{"compound": "Fe₃NiB₂", "space_group": "Fmm2, #42", "method": "PBEsol+SOC", "D(E) averaged from about 0.2 eV below to about 0.2 eV above E_F [states/eV per atom]": 0.693, "largest atomic spin magnetic moment [Bohr magnetons]": 2.115, "largest single-atom μ_orb (magnitude) [Bohr magnetons]": 0.038}
{"compound": "scheelite-type YAsO₄", "method": "evGW@r2SCAN", "calculated minimum vertical band gap [eV]": 7.793}
{"compound": "hexagonal VSi₂", "method": "CHGNet 0.3.0 (machine-learned potential)", "frequency of the lowest Γ-point optical mode (negative values denote imaginary frequencies) [cm⁻¹]": 66.49}
{"compound": "PtZnSi", "space_group": "F-43m, #216", "method": "vdW-DF-cx", "D(E) averaged from about 0.2 eV below to about 0.2 eV above E_F [states/eV per atom]": 0.384, "mean carrier speed at the Fermi energy [10⁵ m/s]": 10.22}
{"compound": "LiIrSe₂", "space_group": "P-3m1, #164", "method": "DFT (r2SCAN)", "crystal density [g/cm³]": 8.187, "mean NN distance [Å]": 2.579, "unit cell dimension a [Å]": 3.807, "mean distance d_avg of the 8 nearest atoms from the Li site [Å]": 2.780}
{"compound": "Ta3W2", "space_group": "I4/mmm", "method": "DFT (r2SCAN)", "room-temperature resistivity [micro-ohm cm]": 10.3, "expt.": "Ta0.6W0.4 (alloy, Im-3m): resistivity = 31 μΩ cm (polycrystal, powder metallurgy, read from smoothed curve)"}
{"compound": "Fe₄AlGa₃Ge₄", "space_group": "I4mm, #107", "method": "DFT (PBEsol)", "bulk elastic modulus [GPa]": 144}
{"compound": "SrLaAu2P2", "space_group": "P-3m1", "system": "-3.6% uniaxial strain along [11-20]", "method": "DFT (r2SCAN)", "unit cell dimension a [Å]": 4.300, "cell length c [Å]": 8.671, "crystal density [g/cm³]": 8.375, "mean NN distance [Å]": 2.705, "shortest La–neighbor distance in the first coordination shell [Å]": 3.180, "first-shell La bond distance (max.) [Å]": 3.344}